Computed values

Calculations on NiPd2Fe in P4/mmm with PET-OMat-S (machine-learned potential) (remark: doubtful: the cell and its end members may not have kept one structure) yield a Ni3Fe–Pd3Fe mixing energy (Pm-3m endmembers as reference) of 26.97 meV per atom.